First-principles data

[r2SCAN] Ac₆BiO₁₂ [R3̄, #148]: volume magnetization μ_0M = 0.034 T, spin polarisation at the Fermi level = -99 %
[r²SCAN+U] CrSnO₄ [P2₁/c, #14]: volume magnetization μ_0M = 0.36 T
[r²SCAN+U+rVV10] K₂LiCu₂Cl₆ [C2/m, #12]: volume magnetization μ_0M = 0.044 T, spin polarisation at the Fermi level = -100 %
[r2SCAN] Hf₄Fe₂Al₅ [P2/m, #10]: volume magnetization μ_0M = 0.095 T, spin polarisation at the Fermi level = 7 %
[r2SCAN] CaYb₂O₄ [Pnma, #62]: volume magnetization μ_0M = 0.25 T
[r2SCAN] Fe₃NiRh₂ [Cmmm, #65]: volume magnetization μ_0M = 1.89 T, spin polarisation at the Fermi level = -75 %
[r2SCAN] EuMg₂Si₂ [I4/mmm, #139]: volume magnetization μ_0M = 0.78 T, spin polarisation at the Fermi level = 57 %
[r²SCAN+U] PaPuV₂O₈ [P1, #1]: volume magnetization μ_0M = 0.58 T
[r2SCAN] Fe4Rh3 [I4/mmm]: volume magnetization μ_0M = 1.93 T, spin polarisation at the Fermi level = -52 %
[r2SCAN] Ba2HfIrO6 [Fm-3m]: volume magnetization μ_0M = 0.085 T, spin polarisation at the Fermi level = -100 %
[r2SCAN] Y₃Sc₅ [Pmm2, #25]: volume magnetization μ_0M = 0.27 T, spin polarisation at the Fermi level = -5 %
[r2SCAN] RbK₂GdV₂O₈ [P3̄m1, #164]: volume magnetization μ_0M = 0.34 T
[r2SCAN] Na₃Np₂VN₆ [C2/m, #12]: volume magnetization μ_0M = 0.30 T
[r2SCAN] Li₈NpS₆ [R3̄, #148]: volume magnetization μ_0M = 0.13 T
[r2SCAN] Ni2Rh4IrPt [P4/mmm]: volume magnetization μ_0M = 0.43 T, spin polarisation at the Fermi level = -14 %
[r²SCAN+U] Fr5Ce2F12 [C2/m]: volume magnetization μ_0M = 0.027 T, spin polarisation at the Fermi level = 100 %